Computed values

formula & space group & system & theory & remark & result \\
\hline
Ti2SnC MAX phase & P63/mmc & (10-11) top surface, current in that plane and perpendicular to [-12-10], single crystal with fully diffuse surfaces & r2SCAN + a Boltzmann size-effect model & not checked against measurements; its bulk resistivity comes from a calculation that missed its lab check & square-wire resistivity at 295 K (5 nm wide) 63.3 μΩ cm; square-wire resistivity at 295 K (10 nm wide) 45.2 μΩ cm; square-wire resistivity at 295 K (20 nm wide) 36.0 μΩ cm \\
(0001) surface of GaN with three quarters of the outermost gallium atoms bonded to OH and the remainder to H$_2$O & - & band of the Ga-O stretch of OH bonded to Ga (mixed with the torsion of OH bonded to Ga; motion of the slab's own bonds; 10 modes per cell), 1.0 nm² supercell & r2SCAN+rVV10 & the slab has an unscreened polarization field & mean length of the stretching bonds 1.849 Å; Cartesian force constant between the bond's two atoms (along the bond) 14.4 eV/Å²; share of the named motion in the band 71 % \\
a-InGaZnO$_4$ (cooling rate 3 K/ps) & - & O atom (neighbours Ga at 1.88 Å (which has 4 O), Zn at 2.00 Å (3 O), Zn at 2.10 Å (4 O), In at 2.18 Å (5 O); 2.97 Å from the defect) at an O vacancy (charge +2; the missing O was bonded to 1 In, 1 Ga and 2 Zn; nearest metals Zn at 2.2 Å, In at 2.5 Å, Ga at 2.7 Å, Zn at 3.0 Å and In at 3.5 Å), broadened by 1 eV, energy scale aligned to the experimental peak of ZnO & LAK with a full core hole on r2SCAN geometries & such values missed their lab check; a learned potential made the glass; includes a lasting rearrangement of the glass & peak energy of the O K-edge absorption (5th of 5 peaks) 545.5 eV \\
reaction Co(tmeda)Cl2(g) + H2(g) → Co(s) + tmeda(g) + 2 HCl(g) & - & tmeda: tetramethylethylenediamine & ωB97M(2) with measured sublimation enthalpies & the same calculation in ωB97M-V missed its lab check & reaction enthalpy at 298 K 1.55 eV \\
ZrO$_2$ in the polar orthorhombic Pca2_1 structure with Al replacing 3.12% and Ga replacing 3.12% of the cations, charge-balanced by vacancies on 1.56% of the O sites & - & zero external stress, single Zr$_{30}$AlGaO$_{63}$ SQS cell, lowest-lying free (unconstrained) switching path found, 32-f.u. cell & HSE06 on r2SCAN+rVV10 geometries & not checked against measurements & switching barrier 22.8 meV per formula unit \\
O vacancy with added F near the interface of SiO2 on the polar faces of 4H-SiC & - & depth 0.9 Å in a-SiO$_2$ from interface 1, on Si-face 4H-SiC (0001) & r2SCAN & one site in one model; the passivant doesn't stay bonded at the defect; not checked against measurements & binding energy (positive if bound) relative to a free F atom (Fermi level at the CBM of 4H-SiC) 4.44 eV \\
[PO$_4$]³⁻ in aqueous solution & - & tetrahedral shape, 2S + 1 = 1 & B3LYP-D4/C-PCM with no outer waters & - & zero-point energy 36.1 kJ/mol; harmonic wavenumber of the symmetric stretch of the bonds to P 884 cm-1; coordination number of P 4 \\
La on Hf's site in a stack of monoclinic HfO2(010) between W(110) electrodes with 5.6 more O per nm² & - & 2.7 Å from the electrode's outer plane at interface 1, at a site bonded to 6 O, 9.4×10¹³ per cm² & PBEsol & one site in one model; another form of the defect shifts it differently; only its sign was checked against measurements & shift of the electron barrier (positive if the effective work function rises) 0.24 eV \\
cluster of 5 Sn atoms on adsorbate-free Si(100) in the p(2×2) buckled-dimer reconstruction & - & unreacted with the surface & rev-vdW-DF2 & the same calculation in r2SCAN+rVV10 missed its lab check; the flat form isn't level & energy of the heaped or upright form less the flat-lying form 1.34 eV \\
alpha-quartz SiO$_2$ & No. 154 & N-Al pair (N$_\text{O}$–Al$_\text{Si}$), charge 0, spin 1, about C1 symmetry, nucleus: O with 2 Si at 1.59 to 1.62 Å, 2.61 Å from the atom with the most spin & r2SCAN on HSE06 geometries & in a test radical the isotropic part was over 25% off the all-electron value & isotropic ¹⁷O hyperfine coupling a -10.0 MHz; axial ¹⁷O hyperfine coupling b (A∥ = a + 2b) -3.21 MHz \\
interstitial O near the interface of amorphous HfO2 on amorphous In3GaZn2O8 & - & 1.8 Å into the amorphous In3GaZn2O8 from interface 1, bonded to 1 Hf + 1 In + 1 O at charge +2, bonded to 2 Hf + 1 Zn at charge -2 & HSE06 & one site in one model; its depth differs with its charge; this method missed its lab check & isotropic O-17 hyperfine coupling of the atom with the most spin (charge state +1) -46.0 MHz \\
free-standing monolayer 1H-MoTe2 with one Mo vacancy & - & supercell containing 62 atoms, periodic in-plane & HSE06+rVV10 on r2SCAN+rVV10 geometries & - & highest filled level relative to the vacuum -5.09 eV; lowest empty level relative to the vacuum -4.28 eV \\
Si–O bond-breaking reaction in the etching of SiO$_2$ by aqueous OH⁻ with N(CH$_3$)$_4$⁺, modeled by the SiF$_3$-OSi(OH)$_3$ cluster & - & 3 more waters included explicitly, 1 mol dm⁻³ etchant with its components already associated, proceeds associatively & ωB97M-V/SMD//B3LYP-D4 & this method missed its lab check & gas-phase electronic part of the Gibbs energy barrier at 25 °C 174.9 kJ/mol; continuum solvation part of the Gibbs energy barrier at 25 °C -105.9 kJ/mol; zero-point part of the Gibbs energy barrier at 25 °C -8.1 kJ/mol; thermal enthalpy part of the Gibbs energy barrier at 25 °C -7.7 kJ/mol; entropic (-TΔS) part of the Gibbs energy barrier at 25 °C 16.1 kJ/mol \\
a free-standing (-111) film of 5 cation layers cut from monoclinic (P21/c) ZrO2 & - & with 4 H2O taken up on each face per 44 Å² cell & one-shot HSE06 on r2SCAN+rVV10 orbitals and geometries & the same calculation in r2SCAN+rVV10 missed its lab check & surface energy (mean of both faces, relative to the crystal and free H2O at 0 K) -0.30 J/m2; energy change from the bare film (per H2O taken up, negative if favorable) -0.929 eV \\
pristine Ru(0001) compared to a-HfO$_2$ with a surface OH density of 6.7 per nm² & - & initial uptake of tetrakis(tert-butoxo)hafnium after the inhibitor 3-hexyne (100 Pa; a layer with a one-molecule gap in each cell wherever it stays), 10 Pa precursor partial pressure & transition-state theory on r2SCAN+rVV10 (no better than guessing on published processes) & this method missed its lab check on sticking probabilities; first steps on ideal surfaces, not a film's selectivity; one patch of a glass that a learned potential made; this approach missed its lab check on selectivity; uptake on Ru(0001) is rough & log10 of the uptake rate on Ru(0001) over that on HfO2 (150 °C) -14.7; log10 of the uptake rate on Ru(0001) over that on HfO2 (250 °C) -13.7; log10 of the uptake rate on Ru(0001) over that on HfO2 (350 °C) -13.0 \\
clean (110) facet of rutile-structured SnO$_2$ & - & reaction Sn(CH3COO)2* + CH3COOH(g) → Sn(CH3COO)3* + H* (on O) at a top Sn atom (originally bonded to 5 O), surface unit cell of 1.29 nm² & HSE06-D3(BJ)//r2SCAN+rVV10 & not checked against measurements; a state may be metastable; sensitive to the slab's thickness & reaction energy of the ligand's uptake -0.87 eV \\